The 99Ru Mössbauer spectrum of NaLi2Ru6O12 (P-6) was studied in r2SCAN meta-GGA, where its average Mössbauer isomer shift (IS) referenced to ruthenium metal equals -0.43 mm/s. Within r2SCAN meta-GGA, the 99Ru Mössbauer spectrum of Zr5TaRu6 (Immm) is found to have an average Mössbauer isomer shift (IS) referenced to ruthenium metal of -0.05 mm/s.